First-principles data

- Ga7AlN5As3 in P1, No. 1, C_N (site 3 of 5), 1 of 10 replaced: DFT-PBEsol (remark: doubtful: it relaxed to a cell whose proportions differ from the given one's by over 8%) substitutional energy 1.08 eV
- EuRh2Ge2 in I4/mmm: DFT-PBEsol a-axis lattice constant 4.123 angstrom, c lattice constant 10.46 angstrom, mass per unit volume 9.392 g/cm^3, mean distance to the closest neighbouring atom 2.589 angstrom, minimum atomic pair distance r_min 2.436 angstrom [measured: a = 4.164, c = 10.601 Å (CeAl2Ga2 type)]
- Co2Cu2Ni in C2/m: EAM (force field) volume per atom 11.3 A^3/atom
- CuF3 (copper(III) fluoride) in C2/m, No. 12, free-standing 2D crystal, 1 ML: HSE06+D3 theoretical band gap 3.71 eV